* BaVO3 in Pm-3m: r2SCAN paramagnetic Curie–Weiss temperature 646 K